When the reaction Si-O + CH3OH → Si-OCH3 + H-O of one molecule with one Si-O bond in phosphosilicate glass (PSG) with P:Si = 1:8 (Si₃₂P₄O₇₄ model) (mean over 3 typical bonds) is calculated with rev-vdW-DF2 on r2SCAN+rVV10 geometries (remark: barely checked against measurements; the glass is a bond-switching model; probably about 0.2 eV too low, to judge by coupled cluster on molecules), the ΔE‡ (relative to the separated gas molecule and glass) is 1.69 eV and the energy barrier relative to the most stable pre-reaction complex at the bond is 2.05 eV. We ran r2SCAN+rVV10 on the etch step (*Ge)GeF3 → *GeF + GeF2(g) (GeF2 leaving; once the site has reacted with 2 HF) on Ge(111):H (1 H per top Ge) (1.25 nm² cell) (remark: this method missed its lab check on desorption; may include the relief of strain in an etched pit) and found that its ΔE_rxn (to separated products) is 1.07 eV. When an ordered monolayer of the phosphonic acid C4H11O3P (R-PO(OH)2 → RPO3H* + H*, R = butyl, H* on a surface anion) on bare rutile TiO2(110) (2.61 molecules per nm², 1 per cell) is calculated with r2SCAN+rVV10 on rev-vdW-DF2 geometries (remark: not checked against measurements; sensitive to the slab's thickness), the reaction energy per molecule relative to the uncoated surface and gas-phase molecules (negative = favorable) is -3.17 eV. We ran RPBE on B in an interstitial site at the NiAl(110)–Ru(0001) coincidence boundary (one solute atom per 0.93 nm², matched at 8:15 surface cells, rotated by 30°, Ru strained by -0.2% and -2.2%) (remark: the same calculation in r2SCAN missed its lab check; an idealized interface, with no sites tried inside the Ru; the conductor would break within itself first) and found that its free-surface minus interface segregation energy per solute atom (Rice-Wang, negative = embrittling), with the solute on the Ru fracture surface is 0.24 eV. We ran HSE06-D3(BJ)//r2SCAN+rVV10 on the reaction O-Al(OMe)2* + H2O → O-Al(OH)(OMe)* + MeOH (co-reactant's ligand exchange; following O-H* + Al(OMe)3 → O-Al(OMe)2* + MeOH; the grafted Al is bonded to one O and one OH of the surface) on low-cristobalite SiO₂(101) carrying 4.9 single (Q³) SiOH groups per 100 Å² (1.63 nm² cell) (remark: r2SCAN+rVV10 missed its lab check on barriers; the path ends above the lowest product, and the step's own rise may be far lower) and found that its overall activation energy (maximum energy increase from any state to any later state, including desorption) is 2.03 eV. When Ge-site Cd (Cd_Ge) in cristobalite-like GeSe₂ (space group No. 122) is calculated with r2SCAN+rVV10, the number of unpaired electrons in the 0 charge state is 0.0, the number of unpaired electrons in the -1 charge state is 1 and the number of unpaired electrons in the -2 charge state is 0.0. When Fe 4-atom cluster supported on TiN(111) with a complete NH layer occupying the next layer of N sites (lowest form found, unreacted with the surface) is calculated with r2SCAN+rVV10 (remark: this method missed its lab check; rests on an intact structure that is metastable against reacting with the surface; its magnetic state differs between methods; an idealized termination), the energy gain per atom on clustering of isolated adatoms (positive if clustering is favorable) is 0.19 eV, the detachment energy of one atom to an isolated adatom is 0.29 eV, the ΔE per atom relative to bulk metal is 1.82 eV, the binding energy per atom relative to free atoms (positive = bound) is 3.06 eV and the energy to split into supported clusters of 2 and 2 atoms is 0.74 eV. We ran ωB97M-V/SMD//B3LYP-D4 on the Ti(OH)₃-NH₂ + H₂O₂ reaction (aq, Ti–N cleavage, O–O retained, cluster model of oxidized Ti nitride surface) (3 further explicit waters, etchant at 1 mol/L, a path on which the metal first binds the new group) (remark: this method missed its lab check; the metal has fewer neighbors than in many solids, so may react far more easily than its film; the metal may hold too few waters; ωB97M-V's barriers on metals are below measured ones) and found that its Δ‡G at 25 °C (greatest increase from the reactants or any preceding local minimum) is 41.1 kJ mol⁻¹ and its log10 of the Eyring rate constant per bond (s⁻¹) at 25 °C and 1 M etchant is 5.6.